fluorite-type PtSn2 (space group Fm-3m) (+0.75% biaxial strain in the (111) plane) was studied in HSE06, where its calculated band gap equals 0.00 eV.
Nb2GaC (space group R-3m) (on the lattice of V2GaC) was studied in HSE06, where its calculated band gap equals 0.00 eV.
HfZr2S5Te (space group P1) (P1 order with 44% unlike pairs) was studied in MGGAC, where its calculated band gap equals 1.24 eV.
Within PBEsol+DMFT, Cu2MnI4 (space group Fmm2) is found to have a calculated band gap of 2.57 eV.
Within r2SCAN0, Y2CN2O2 (space group P-3m1) is found to have a calculated band gap of 6.15 eV.
Within DD-r2SCANH, C10H10O4Te2 (space group P-1) (at 1.5 GPa) is found to have a calculated band gap of 4.20 eV.
C8H9NSe (space group P-1) (+1.5% biaxial strain in the (001) plane) was studied in HSE06+D3(BJ), where its calculated band gap equals 2.90 eV.
Within HSE06, Hg4SSe2Te (space group R3m) (+1.5% biaxial strain in the (10-10) plane, other dimensions held) is found to have a calculated band gap of 0.00 eV.
C2H3AuClN (space group P2_1/m) (at 0.5 GPa) was studied in HSE06+D3(BJ), where its calculated band gap equals 4.42 eV.
Within HSE06, zircon-type HfSiO4 is found to have a calculated band gap of 7.24 eV. As measured, HfSiO4 (amorphous) has a band gap of 6.0 eV.
TiNiGe half-Heusler (+1.6% uniaxial strain along [111]) was studied in HSEsol, where its calculated band gap equals 0.82 eV.
Within HSE06, BaNi2Ga5 (space group Immm) is found to have a calculated band gap of 0.00 eV.
Within optPBE-vdW, Cr2TaNbC4 (space group P2/m) is found to have a calculated band gap of 0.00 eV.
Within HSE06, MgNb2Pt4Zn (space group R-3m) is found to have a calculated band gap of 0.00 eV.
Within LDA, Ag2InF5 (space group Cmcm) (+0.5% biaxial strain in the (010) plane) is found to have a calculated band gap of 0.87 eV.
Within optB88-vdW, AsSbSeTe2 (space group R3m) (remark: doubtful: the gap is so narrow that the bands may be crossed or inverted) is found to have a calculated band gap of 0.13 eV.